Calculated properties

At the r²SCAN on HSE06 geometries level, a vacancy of B next to a vacancy of N in BN (F-43m) (charge -1, spin 1/2, about Cs symmetry, nucleus: B with 4 N at 1.48 to 1.60 Å, 3.04 Å from the atom with the most spin, mean of 2 alike) (remark: in a test radical the isotropic part was over 25% off the all-electron value) shows an isotropic hyperfine parameter a for ¹¹B of -4.73 MHz and a ¹¹B anisotropic hyperfine constant b (A∥ = a + 2b) of 0.67 MHz.